{"compound": "VTi", "space_group": "Pm-3m", "method": "DFT-PBEsol", "volume [Å³ per atom]": 15.0}
{"compound": "W2TaN5", "space_group": "Pca2_1", "method": "DFT (r2SCAN)", "volume [Å³ per atom]": 11.7}
{"compound": "Bi3NiO6", "space_group": "P-1", "method": "r2SCAN+U+rVV10", "volume [Å³ per atom]": 14.8}
{"compound": "MoInO3", "space_group": "P-1", "method": "DFT (r2SCAN)", "volume [Å³ per atom]": 12.7}